Compound & Space group & Functional & Wavenumber of the lowest-lying optical phonon at the Brillouin zone centre (negative if imaginary) [cm-1] \\
\hline
Na₂SnMoO₆ & R3̄ & PET-OMAD-S (machine-learned potential) & 59.80 \\